DFT results

IrMo2Si3 (P4/mmm, #123), +3% (110) biaxial strain by PET-OMat-S (machine-learned potential) -> energy relative to the unstrained cell 18.69 meV/atom, mean in-plane stress, positive in tension 6.439 GPa
PtN2O2 (R-3m, #166), +4.5% (0001) biaxial strain by rev-vdW-DF2 -> energy relative to the unstrained cell 37.05 meV/atom, mean in-plane stress, positive in tension 9.361 GPa
B3 zinc oxide by DFT-LDA (remark: doubtful) -> static permittivity 10.0 [experimental value: ZnO (P63mc): static permittivity 8.8 (longitudinal-mode transducer)]
SnGeSc2S5 (R3m, #160) by r2SCAN+rVV10 (remark: without LO-TO splitting) -> top optical phonon 371 cm⁻¹
Zn3CdTe4 (P-43m, #215) by mBEEF -> energy of formation -0.52 eV per atom
LiAg2SbS4 (I-4), +0.5% uniaxial strain along [110] by hybrid DFT (HSE06) -> computed band gap 1.97 eV
InSc3N4 (Pmmm, #47), +2.4% equibiaxial strain in (010), other strain components zero by DFT (r2SCAN) -> mean distance to the nearest neighbour 2.279 Å, shortest distance from Sc to its first shell of neighbours 2.278 Å, longest distance from Sc to its first shell of neighbours 2.338 Å
BiSbTe3 (P2_1/m, #11) by BLYP+D3 -> computed smallest direct gap 0.686 eV
Al5N3PAs (Imm2, #44) by hybrid DFT (HSE06) -> volume 14.0 Å³ per atom
HfZr3Ti2N6 (P-3m1) by PET-OMat-S (machine-learned potential) -> energy of formation -1.77 eV per atom
Bi2Zn2Sr (P-3m1, #164) by PET-MAD-S 1.6 (machine-learned potential) -> shear modulus (Hill average) 12.72 GPa, Young's modulus (Hill average) 34.35 GPa, elastic constant C11 72.05 GPa, elastic constant C12 19.78 GPa, elastic constant C13 23.92 GPa, elastic constant C33 64.50 GPa
Zn4S2SeTe (P3m1) by BEEF-vdW -> elastic constant C33 108.0 GPa, elastic constant C44 21.52 GPa, Poisson's ratio (Hill average) 0.292, longitudinal speed of sound in a polycrystal 4.340 km/s, transverse speed of sound in a polycrystal 2.354 km/s, elastic Debye temperature 272.2 K